[B3LYP-D4/C-PCM with 12 explicit outer waters] aqueous [Fe(C2H4NO2)3] complex, octahedral, sextet, ligand bound by 3 amine N and 3 carboxyl O; ligand, in any protonation state: glycinate: average Fe–O(carboxyl) bond length = 2.017 Å, average bond distance between Fe and the amine N of the ligand = 2.147 Å, nHB donated to outer-shell waters = 4, nHB accepted from outer-shell waters = 6
[B3LYP-D4/C-PCM with 12 explicit outer waters] aqueous [Fe(C2H3O2)3(H2O)3], octahedral, sextet, ligand bound by 3 carboxyl O; ligand, in any protonation state: acetate: average Fe–O(carboxyl) bond length = 2.024 Å, average Fe–O distance to the coordinated water molecules = 2.054 Å, nHB donated to outer-shell waters = 3, nHB accepted from outer-shell waters = 6